Calculated properties

crystal; system; theory; remark; result
perovskite (SrTiO₃)_4 containing 1 Sr-site La and 1 Ti-site Al; epitaxial (111) film at a biaxial strain of +2%, most stable of the arrangements tested, P1 structure; HSE06 on r²SCAN+rVV10 geometries; "not checked against measurements; for one orientation of the dopants"; calculated band gap 3.53 eV
wurtzite-type GaN with calcium substituted on 16.7% and silicon on 16.7% of the cation sites; stress-free, single Ga₃₂Ca₈Si₈N₄₈ special quasirandom structure, collective polarization reversal through the hexagonal-BN-like intermediate; HSE06 on r²SCAN+rVV10 geometries; -; calculated band gap (at the transition state) 2.20 eV
ZrO₂ with the monoclinic P21/c structure, Y acceptors on 6.25% of the cation sublattice, O-site vacancies (1.56%) providing charge compensation; polar-phase (111) in-plane lattice, ε∥ = +3%, this phase in its lowest-energy epitaxial orientation, single quasirandom Zr₃₀Y₂O₆₃ supercell; GGA-PBEsol; not checked against measurements; calculated band gap (counting any defect levels) 3.66 eV
rocksalt GaN co-doped with 2.08% Be on the cation sublattice and 2.08% O on the anion sublattice; fully relaxed, single Ga₄₇BeN₄₇O SQS; GGA-PBEsol; the same calculation in HSE06 missed its lab check; calculated band gap (counting any defect levels) 0.63 eV
polar orthorhombic (Pca21) Hf₀.₅Zr₀.₅O₂ with Sn on 6.25% of the cation sites; (111) film, equibiaxial strain 0%, one SQS realization, cell contents Hf₁₅Zr₁₅Sn₂O₆₄; r²SCAN; not checked against measurements; calculated band gap (counting any defect levels) 4.31 eV
(314̄0)-oriented 180° domain wall in GaN with the wurtzite structure; kinked IDB*, kink spacing 3½ cells, migrating by kink motion, -4% biaxial strain perpendicular to the polar axis; r²SCAN+rVV10; "not checked against measurements; small changes of the gap are unreliable"; "calculated band gap (of a single domain, on the supercell's k-mesh) 2.43 eV; calculated band gap (with the walls, on the supercell's k-mesh) 2.53 eV; valence band edge relative to a single domain's -0.02 eV; conduction band edge relative to a single domain's 0.08 eV"
polar orthorhombic (Pca21) ZrO2 with La on 3.12% of the cation sites and F on 1.56% of the anion sites; stress-free, one quasi-random Zr31LaO63F cell, uniform polarization reversal through the tetragonal structure; HSE06 on r²SCAN+rVV10 geometries; -; calculated band gap (at the transition state) 5.79 eV
B1-phase Al₀.₆₇Sc₀.₃₃N with Lu occupying 12.5% of cation sites; fully relaxed, single Al₂₆Sc₁₆Lu₆N₄₈ SQS; r²SCAN+rVV10; the same calculation in HSE06 missed its lab check; calculated band gap (counting any defect levels) 1.03 eV